3C-SiC (space group F-43m), neutral C vacancy, 54-atom cell by GFN1-xTB (tight binding) → calculated largest eigenvalue gap in the neighborhood of the Fermi level 1.179 eV, calculated energy gap between occupied and unoccupied states 0.000 eV [lab value: undoped SiC (3C, F-43m): band gap = 2.36 eV (300 K)]
AuCd-type MoIr(100) surface, 8.9 Å film by r2SCAN+rVV10 (remark: doubtful: it includes the strain energy of another functional's geometry) → surface formation energy 3.01 J/m²
Sb4SeS5 (space group Cm) by PBE+D3(BJ) → cell volume per atom 24.1 A^3/atom
Ga2Al3As4Sb (space group R3m), (11-20) surface, 8.1 Å film by MACE-MPA-0 (machine-learned potential) → surface formation energy 0.55 J/m²
rock-salt silver monochloride(001) surface, 11.2 Å film by LDA → calculated minimum direct band gap 2.022 eV [lab value: bulk AgCl (Fm-3m): smallest direct gap = 5.15 eV (single crystal, direct transition at zone centre)]
Pb6SSe3Te2 (space group Pm), neutral Se-on-Pb antisite (site 2 of 6), 24-atom cell, from the pure elements by SevenNet-0 (machine-learned potential) → ΔE_f 1.43 eV
WSeTe (space group R3m), sheet, 3 layers by LDA → cleavage energy 0.27 J/m²
TiSi5C6 (space group P3m1, No. 156), neutral missing C atom (site 1 of 6), 48-atom cell by GGA-PBEsol (remark: doubtful: the moment doesn't fit the electron count, so bands are partly filled on this k-mesh) → net magnetic moment of the simulation cell (spin only) 0.654 μ_B, max. atomic spin moment m_s 0.165 μ_B
Cu2CdSiSe4 (space group I-4), In substituting for Cd, 1 in 4 by revPBE+D3(BJ) → calculated largest eigenvalue gap in the neighborhood of the Fermi level 0.356 eV, calculated energy gap between occupied and unoccupied states 0.000 eV
GaBAsSb (space group R3m, No. 160) by GGA-PBEsol → shear sound speed (polycrystalline) 3.183 km/s, elastic Debye temperature θ_D 384.1 K
TaC (space group F-43m), (110) surface, 5.0 Å film by PW91 (remark: doubtful) → density of states N(E) averaged over approximately E_F ± 0.2 eV 0.277 states/eV per atom
Be2BiI (space group P3m1), (11-20) surface, 10.3 Å film by r²SCAN (remark: doubtful: the cells may differ in a second way, such as a distortion that only some of them made, so their differences needn't come from the stated change) → E_vac − E_CBM 3.31 eV
TaW2C3 (space group P-6m2), (11-20) surface, 8.8 Å film by GGA-PBEsol → surface formation energy 3.73 J/m²
CaC2-type lanthanum carbide(110) surface, 11.0 Å film by GGA-PBEsol → surface formation energy 0.65 J/m²
Zr3CN2(10-10) surface (space group P-3m1, No. 164), 5.6 Å film by optB88-vdW → work function 3.82 eV
cubic barium metastannate (space group Pm-3m, No. 221), Sn-site Al, 1 in 8 by GGA-PBE → a-axis length 4.154 Å, average distance from the dopant site to its 6 nearest neighbors 2.009 Å, atomic volume change ΔΩ/Ω_0 -1.783 %
cesium potassium indium arsenide Cs3K9In2As6 (space group Pm, No. 6) by r2SCAN+D3(BJ)-ATM → average electron effective mass 0.19 m_e
tantalum niobium nitride TaNbN (space group P3m1, No. 156), (11-20) face, 4.6 Å film by GGA-PBEsol → surface formation energy 2.92 J/m²
YScTa2O8 (space group P2), neutral Ta vacancy (site 1 of 2), 24-atom cell, from the pure elements by r²SCAN → ΔE_f 18.36 eV
BiSbTe3 (space group P2/m, No. 10), nanosheet, 2 layers by optB88-vdW → ionization potential 5.04 eV
iridium platinum silicide IrPtSi2 (space group P21/m, No. 11), (010) face, 5.3 Å film by GGA-PBE (remark: doubtful: it includes the strain energy of another functional's geometry) → surface formation energy 1.83 J/m²
Sr-In-Al compound Sr11In3Al4 (space group Fm-3m, No. 225), neutral missing Sr atom (14-fold site), 36-atom cell by GGA-PBEsol → mean outward displacement of first-shell atoms from the defect site 0.019 Å, maximum host-atom displacement 0.207 Å
galena (lead monosulfide) (space group Fm-3m, No. 225) by PET-MAD-S 1.6 (machine-learned potential) → formation energy from the elements -0.71 eV/atom [lab value: formation enthalpy = -24 kcal/mol (galena, 298 K)]
Ti-Cu-Al compound TiCuAl3 (space group P3m1, No. 156), (11-20) face, 6.2 Å film by GGA-PBEsol → calculated band gap 0.00 eV